First-principles data

When rhombohedral Fe4CoGe2 in R-3m is calculated with PBEsol+DMFT, the largest local d moment surviving at long times in the paramagnet is 2.098 μB and the highest instantaneous on-site magnetic moment of the d electrons is 2.463 μB.

When a neutral palladium vacancy in tetragonal SrMgPdSi2 in I-4m2 (25-atom simulation cell) is calculated with DFT-r2SCAN, the N(E) within ~0.4 eV of E_F is 0.310 states/eV per atom.

We ran HSEsol on tetragonal Rh3Pt in I4/mmm and found that its calculated E_g is 0.00 eV.

We ran DFT-r2SCAN on a (10-10)-oriented slab of BaRh2In (≈12-Å-thick layer with the outermost Rh substituted by Cu, indices in the ordered crystal's lattice basis) and found that its N(E) within ~0.2 eV of E_F is 0.787 states/eV per atom.

When a (10-10)-oriented slab of Y3PtIn3Sn2 (thickness t ≈ 13 Å (ordered-cell indices)) is calculated with DFT-HSE06, the N(E) within ~0.2 eV of E_F is 0.269 states/eV per atom.

We ran DFT-HSE06 on the (110) surface of Mg3Ir2Ag in P4/mmm (9.0 Å film) and found that its N(E) within ~0.2 eV of E_F is 0.286 states/eV per atom.

We ran MS0 on copper substituting for tellurium in alpha-TeO2 in P41212 (1 out of 16) (remark: doubtful: it includes the strain energy of another functional's geometry) and found that its ΔE_sub is 3.47 eV.

When Al9Ni4Pt2 in R3 is calculated with GAM, the formation energy is -0.37 eV atom⁻¹.

We ran DFT-HSE06 on the tetragonal TiNi3Al4 (100) surface in I4/mmm (5.8 Å thick film) (remark: doubtful: it includes the strain energy of another functional's geometry) and found that its E_surf is 1.81 J/m^2.

When tetragonal BaRh4Sn6 in I-42m is calculated with DFT-HSE06 (remark: doubtful: it includes the strain energy of another functional's geometry), the formation energy is -0.70 eV atom⁻¹.

When neutral antisite indium on the cobalt sublattice in tetragonal LaCoIn5 in P4/mmm (28-atom simulation cell) is calculated with DFT-PBEsol, the N(E) within ~0.4 eV of E_F is 0.481 states/eV per atom.

When tetragonal Zr2Pd2InSb in I-42d is calculated with DFT-HSE06, the lattice parameter a is 6.330 Å, the c-axis length is 12.72 Å, the crystallographic density D_x is 8.234 g/cc, the mean nearest-neighbour (NN) spacing is 2.735 Å and the mean Sb–neighbor distance (4 nearest neighbors) is 2.718 Å.